With MACE-MPA-0 (machine-learned potential), we obtain for the (0001) facet of In₆Sn₇ [#166] (10.1 Å slab) an E_surf of 0.3 J/m2. With r2SCAN meta-GGA, we obtain for the (101) facet of TiTa₄Mo₅ [#123] (9.4 Å slab) an E_surf of 3.1 J/m2.